First-principles data

Calculations on CH3CHC on the Sc/Si-terminated ScSi(010) surface (c < a < b setting) with rev-vdW-DF2 yield a shortest bond from adsorbate C to surface Si of 1.88 Å, a shortest bond from adsorbate C to surface Sc of 2.36 Å, a shortest bond from adsorbate H to surface Sc of 2.24 Å, a longest C-C bond length within the adsorbate of 1.52 Å and a longest C-H bond length within the adsorbate of 1.13 Å.